Computed values

When the ligand transfer F* + SiH2Cl2 → Cl* + SiH2FCl, which hands Cl to a top Li atom (originally bonded to 5 F) on LiF(100) (1.18 nm² cell) is calculated with r2SCAN+rVV10, the ZPE correction to E_ads before reaction is 0.02 eV and the ZPE correction to the reaction energy (separated reactants → separated products) is 0.01 eV.
When an O atom (bonded to 1 Ga and 3 Zn; 2.97 Å from the defect) at an O vacancy (charge 0; the missing O was bonded to 1 Ga and 2 Zn; nearest metals Ga at 1.5 Å, Zn at 1.5 Å, Zn at 1.8 Å, Ga at 3.1 Å and Zn at 3.2 Å) in a-Ga-Zn-O (cation ratio Ga:Zn = 1:5) is calculated with r2SCAN (remark: such values missed their lab check; a learned potential made the glass), the oxygen-17 quadrupolar coupling C_Q is 2.96 MHz and the asymmetry parameter of the nuclear quadrupole interaction is 0.73.